Crystal  Symmetry  System  Method  Result
Zr$_{2}$CSn MAX phase  P6$_{3}$/mmc, no. 194  B substituting for C ($\mathrm{B_{C}}$), 1/8 substitution  r²SCAN+rVV10  mean density of states in a window of roughly ±0.4 eV centred on E$_{F}$ 0.360 states/eV per atom
TiHfC$_{2}$  P4/mmm, no. 123  (110) slab, t$_{film}$ = 8.9 Å  r2SCAN  vacuum work function 4.06 eV